First-principles data

Crystal & Space group & Case & Theory & Remark & Result \\
\hline
1T-NbS2 & P-3m1 & Cu substituting for Nb, 1 in 9 & r²SCAN & doubtful: it includes the strain energy of another functional's geometry & substitution energy E$_{sub}$ 3.27 eV \\
Cr$_2$Ti & Fd-3m & - & r²SCAN & - & DOS within ~0.4 eV of E$_F$ 0.592 states/eV per atom \\
Ca$_2$BaP$_2$ & P-3m1 & (10-11) slab, 10.8 Å thick film & r²SCAN & - & electron affinity χ 1.52 eV \\
InBi$_2$ScO$_6$ & R3 & - & LAK & doubtful: it includes the strain energy of another functional's geometry & heat of formation -2.12 eV per atom \\
BiSn$_2$Cu$_3$ & P6$_3$/mmc & Sb-for-Sn substitution, 1/12 substitution & DFT-LDA & - & DOS within ~0.4 eV of E$_F$ 0.398 states/eV per atom \\
WS$_2$ & Pmn2$_1$ & - & r2SCAN+rVV10 & - & DOS within ~0.4 eV of E$_F$ 0.272 states/eV per atom \\
Al$_2$Rh$_3$Mo & P4/mmm & Fe-for-Rh substitution (13-fold site), 1/12 substitution & PET-OMat-S (machine-learned potential) & - & substitution energy E$_{sub}$ 0.87 eV \\
Ir2Ga & P2/m & Pd substituting for Ir (next to 6 Ga and 7 Ir), 1 in 16 & GGA-PBEsol & - & substitution energy E$_{sub}$ -0.48 eV \\
Mo3VSe8 & Imm2 & neutral O interstitial, 24-atom cell & rVV10 & - & DOS within ~0.4 eV of E$_F$ 0.138 states/eV per atom \\
Al$_7$Cu$_2$Ni$_3$PtCo & Amm2 & - & GGA-PBEsol & - & volume 12.4 A^3/atom \\
GaZn$_2$Ir$_2$ & P4/mbm & neutral Zn monovacancy, 30-site supercell & r2SCAN+SOC & - & DOS within ~0.4 eV of E$_F$ 0.201 states/eV per atom \\
Mo3Pd2N & P4132 & (001) surface, 6.8 Å film & r2SCAN+SOC & - & DOS within ~0.2 eV of E$_F$ 0.701 states/eV per atom \\
IrMg$_3$O$_6$ & R-3 & - & r²SCAN & not the ground state & largest local magnetic moment (spin contribution) 1.408 Bohr magnetons \\
Sc$_3$As$_2$S & C2/c & - & PET-OMat-S (machine-learned potential) & - & heat of formation -1.56 eV per atom \\
Ga$_5$ZnAg$_6$ & C2/m & (010) slab, 4.4 Å thick film & GGA-PBEsol & doubtful & DOS within ~0.2 eV of E$_F$ 0.616 states/eV per atom \\
Cs2Cu6S2TeSe & Cm & - & r²SCAN & - & mean Se–neighbor distance (3 nearest neighbors) 2.290 Å; mean Te–neighbor distance (3 nearest neighbors) 2.458 Å \\
HgCd$_4$MgS$_6$ & Cm & neutral S monovacancy (site 6 of 6), 36-atom cell, chemical potentials of the pure elements & r2SCAN+SOC & doubtful: it includes the strain energy of another functional's geometry & ΔE$_f$ 3.09 eV \\
CoRh & - & slab model of the (110) surface, parent-cubic {100} orientation, thickness of about 9 Å, with replacement of the outermost cobalt by nickel & r²SCAN & doubtful & DOS within ~0.2 eV of E$_F$ 1.099 states/eV per atom \\
Rb2PBr5 & - & (100) film, about 12 Å thick (on the ordered crystal's own axes), with Cl for the outermost Br & DFT-LDA & - & valence band maximum below the vacuum level 5.55 eV \\
In$_2$Zn$_3$Ge$_3$N$_8$ & Cmm2 & neutral N monovacancy (next to 3 Ge and 1 In), 32-site supercell & HSE & - & DOS within ~0.4 eV of E$_F$ 0.079 states/eV per atom \\
Ba3Pd2Ge4 & - & (110) film, about 8 Å thick (on the ordered crystal's own axes), with Pt for the outermost Pd & r²SCAN & - & DOS within ~0.2 eV of E$_F$ 0.599 states/eV per atom \\
Ti$_2$CaO$_4$ & Cmcm & P-for-Ti substitution, dopant: P, 12.5% & r2SCAN+rVV10 & - & DOS within ~0.4 eV of E$_F$ 0.351 states/eV per atom \\
SnMgP$_2$O$_8$ & C2/m & Ga-for-Sn substitution, 1/4 substitution & GGA-PBEsol & - & total magnetic moment per cell 0.947 Bohr magnetons; largest local magnetic moment (spin contribution) 0.078 Bohr magnetons \\
Fe$_3$VZr$_2$ & P6$_3$/mmc & - & GGA-PBEsol & - & isotropic aggregate V$_S$ 2.590 km s⁻¹; θ$_D$^el 359.4 K \\
AlNbTiN & P-6m2 & - & GAM & doubtful: it includes the strain energy of another functional's geometry & heat of formation -0.63 eV per atom \\
Co$_3$Fe$_2$Ge & P-3m1 & neutral Ge monovacancy, 36-atom cell, chemical potentials of the pure elements & r²SCAN & - & ΔE$_f$ 2.58 eV \\
NiB$_4$O$_7$ & Cmcm & - & PBE0-1/3 & doubtful & calculated widest DOS gap near the Fermi level E$_F$ 7.124 eV \\
MnHf$_2$O$_3$ & P-62c & - & HSE03 & - & net magnetic moment μ 0.53 Bohr magnetons per atom \\
InAl3As2Sb2 & R3m & (11-20) surface, 4.3 Å film & GGA-PBEsol & - & electron affinity χ 3.77 eV \\
β-Ga$_2$Se$_3$ & Cc & Bi-for-Se substitution (site 2 of 3), 1/30 substitution & r2SCAN+D3(BJ)+SOC & doubtful: it includes the strain energy of another functional's geometry & substitution energy E$_{sub}$ 2.13 eV \\
Mg4La2PtAg & Amm2 & (010) surface, 6.6 Å film & HISS & - & calculated band gap 0.00 eV \\
In$_4$AuSb & R-3m & - & GGA-PBEsol & - & incompressibility 51 GPa \\